First-principles data

DFT (PBEsol) run on H diffusion along the Σ11 (113)[1-10] symmetric tilt grain boundary in fcc Au (remark: the same calculation in r2SCAN missed its lab check) finished: H interstitial migration barrier along [1-10] = 0.14 eV, H interstitial migration barrier along [33-2] = 0.22 eV
DFT (PBEsol) run on intergranular diffusion of H along the Σ13 (510)[001] symmetric tilt grain boundary of bcc Mo (remark: the same calculation in r2SCAN missed its lab check) finished: H interstitial migration barrier along [001] = 0.40 eV, H interstitial migration barrier along [1-50] = 1.24 eV